{"compound": "Li2FeInO4", "space_group": "I-4m2, tetragonal", "method": "r2SCAN+U", "shear modulus [GPa]": 69, "tensile modulus [GPa]": 174}
{"compound": "TbScS3", "space_group": "Pnma, orthorhombic", "method": "r²SCAN", "shear modulus [GPa]": 39, "tensile modulus [GPa]": 101}
{"compound": "MgMnGe", "space_group": "P4/nmm, tetragonal", "method": "r²SCAN", "shear modulus [GPa]": 45, "tensile modulus [GPa]": 111}
{"compound": "TbFe6Al6", "space_group": "Immm", "method": "r²SCAN", "shear modulus [GPa]": 88, "tensile modulus [GPa]": 212}
{"compound": "IOF3", "space_group": "P212121, orthorhombic", "method": "r2SCAN+D4", "shear modulus [GPa]": 12, "tensile modulus [GPa]": 28}
{"compound": "Ag2Ga2TeSe3", "space_group": "C2", "method": "r2SCAN+rVV10", "shear modulus [GPa]": 16, "tensile modulus [GPa]": 43}
{"compound": "Mg2Ge3O8", "space_group": "C2/m", "method": "r²SCAN", "shear modulus [GPa]": 68, "tensile modulus [GPa]": 179}
{"compound": "ScPt6Sn", "space_group": "Fm-3m, cubic", "method": "r²SCAN", "shear modulus [GPa]": 81, "tensile modulus [GPa]": 215}
{"compound": "Mo4FeB3", "space_group": "I4/mcm, tetragonal", "method": "r²SCAN", "shear modulus [GPa]": 162, "tensile modulus [GPa]": 411}
{"compound": "Y5Zn2", "space_group": "C2/c", "method": "r²SCAN", "shear modulus [GPa]": 15, "tensile modulus [GPa]": 40}
{"compound": "ZnHfO3", "space_group": "R3c, rhombohedral", "method": "r²SCAN", "shear modulus [GPa]": 83, "tensile modulus [GPa]": 217}
{"compound": "Ba(O2)3", "space_group": "C2/c", "method": "r²SCAN", "shear modulus [GPa]": 9, "tensile modulus [GPa]": 25}
{"compound": "GdPt3Si", "space_group": "P4mm, tetragonal", "method": "r2SCAN+rVV10", "shear modulus [GPa]": 75, "tensile modulus [GPa]": 197}
{"compound": "ThNi2P2", "space_group": "P4/nmm, tetragonal", "method": "r2SCAN+rVV10", "shear modulus [GPa]": 77, "tensile modulus [GPa]": 201}
{"compound": "BeZnSn2As4", "space_group": "I-4, tetragonal", "method": "r²SCAN", "shear modulus [GPa]": 41, "tensile modulus [GPa]": 101}
{"compound": "Ni3Sn", "space_group": "Pmmn, orthorhombic", "method": "r²SCAN", "shear modulus [GPa]": 67, "tensile modulus [GPa]": 179}
{"compound": "BaCu4S4", "space_group": "I4/m, tetragonal", "method": "r2SCAN+rVV10", "shear modulus [GPa]": 27, "tensile modulus [GPa]": 73}
{"compound": "Sc6O", "space_group": "P-31m, trigonal", "method": "r2SCAN+rVV10", "shear modulus [GPa]": 46, "tensile modulus [GPa]": 114}
{"compound": "AcIr2Al5", "space_group": "Immm, orthorhombic", "method": "r2SCAN+rVV10", "shear modulus [GPa]": 54, "tensile modulus [GPa]": 136}
{"compound": "PdIrO4", "space_group": "P2/m, monoclinic", "method": "r²SCAN", "shear modulus [GPa]": 94, "tensile modulus [GPa]": 245}
{"compound": "La4N3H", "space_group": "R-3m, rhombohedral", "method": "r²SCAN", "shear modulus [GPa]": 41, "tensile modulus [GPa]": 107}
{"compound": "MgZr5Ru6", "space_group": "P-3m1, trigonal", "method": "r²SCAN", "shear modulus [GPa]": 85, "tensile modulus [GPa]": 222}
{"compound": "LuCuW2O8", "space_group": "P2/c, monoclinic", "method": "r2SCAN+rVV10", "shear modulus [GPa]": 44, "tensile modulus [GPa]": 118}
{"compound": "Sc5SiTe5", "space_group": "C2/m", "method": "r²SCAN", "shear modulus [GPa]": 39, "tensile modulus [GPa]": 95}